crystal  symmetry  system  functional  result
InGa2N3  Cmc21  -  DD-RSH-CAM with spin-orbit coupling  calculated excess of the least direct gap over the band gap by DD-RSH-CAM 0.00 eV
full-Heusler ScNi₂In  -  -  r2SCAN  density 7.65 g/cm³; energy above competing phases 10 meV/atom; cohesive energy 4.37 eV/atom; states at Fermi level 0.59 per eV per atom
η-Hf3N2  R-3m  -  the Boltzmann equation for a metal (r2SCAN, scaled by Ziman's formula, with PBEsol's spin-orbit correction)  phonon-limited resistivity at 77 K by Ziman's formula 3.88 μΩ cm
monoclinic NaSbS2  C2/c  gap: HSE06, wavelength: 589, thickness: 500  r2SCAN+rVV10 with independent particles and HSE06's gap, at long wavelengths  long-wave refractive index by independent particles 2.788; long-wave birefringence by independent particles 0.406
α-WB  -  wavelength: 633, thickness: 10  r2SCAN  least plasma energy over polarisations 4.95 eV; ratio of the second-greatest to the greatest of the three principal plasma energies 1; reflectance at 633 nm 61 %; plasmonic quality −ε1/ε2 at 633 nm 0.03; lightness L* 83; redness a* -2
ordered Ge₀.₁₂₅Si₀.₈₇₅  P4̄3m  -  r2SCAN  density 2.73 g/cm³; energy above competing phases 3 meV/atom
Ba1 Pd2 Sb2  P4/nmm  (201) facet  r2SCAN  surface energy 0.71 J/m2
Sc2 Sr1 Te4  Pnma  -  r2SCAN  bulk modulus 47 GPa
SnGeSi2  I-42d  -  r2SCAN  volume 24.1 Å³/atom
Be1 Cu2 Si1 Te4  I4̄  -  r2SCAN+rVV10  static dielectric constant 11.5
Bi3 O1 Te3  P6₃/m  -  r2SCAN+rVV10  magnetic moment 0.00 μB/atom
Co2 N1 V4  Fd3̄m  -  r2SCAN  density 7.13 g/cm³; energy above competing phases 3 meV/atom; cohesive energy 5.26 eV/atom; states at Fermi level 0.70 per eV per atom